First-principles data

According to transition-state theory on PBEsol with r2SCAN+rVV10's prefactor, a lone iridium adatom at a B step on Ir(111) whose edge has germanium in every second site (remark: the same calculation in r2SCAN+rVV10 missed its lab check on barriers; the adatom is metastable, as it's lower once it enters or rearranges the surface; the added element's arrangement is assumed; the prefactor is assumed, and may be tenfold off) has a rate per path of descending the step by exchange (25 °C) of 1.7e+10 s⁻¹ and a rate per path of descending the step by exchange (100 °C) of 4.6e+10 s⁻¹.

According to transition-state theory on PBEsol with r2SCAN+rVV10's prefactor, a single Cu adatom at an A-type step on Cu(111) with 50% Zn in the edge row, at every other site (remark: the same calculation in r2SCAN+rVV10 missed its lab check on barriers; the added element's arrangement is assumed; the prefactor is assumed, and may be tenfold off) has a rate per path of descending the step by exchange (25 °C) of 2.4e+07 s⁻¹, a rate per path of descending the step by exchange (100 °C) of 2.3e+08 s⁻¹, a rate per path of descending the step by exchange (250 °C) of 3.1e+09 s⁻¹ and a rate per path of descending the step by exchange (400 °C) of 1.3e+10 s⁻¹.

At the transition-state theory on r2SCAN+rVV10 with PBEsol's prefactor level, a single Ta atom adsorbed at an A-type, square-microfaceted step of Ru(0001) (remark: this method missed its lab check on barriers; the slab's magnetism may be an artefact; the prefactor is assumed, and may be tenfold off) shows a rate per path of descending the step by exchange (25 °C) of 6.2e+07 s⁻¹, a rate per path of descending the step by exchange (100 °C) of 5e+08 s⁻¹, a rate per path of descending the step by exchange (250 °C) of 5.5e+09 s⁻¹ and a rate per path of descending the step by exchange (400 °C) of 2.1e+10 s⁻¹.

According to transition-state theory on RPBE with PBEsol's prefactor, a single Rh adatom at an A-type step on Rh(111) with 50% Co in the edge row, at every other site (remark: the same calculation in r2SCAN+rVV10 missed its lab check on barriers; the added element's arrangement is assumed; the prefactor is assumed, and may be tenfold off) has a rate per path of descending the step by exchange (25 °C) of 2.4e+08 s⁻¹, a rate per path of descending the step by exchange (100 °C) of 1.5e+09 s⁻¹, a rate per path of descending the step by exchange (250 °C) of 1.3e+10 s⁻¹ and a rate per path of descending the step by exchange (400 °C) of 4e+10 s⁻¹.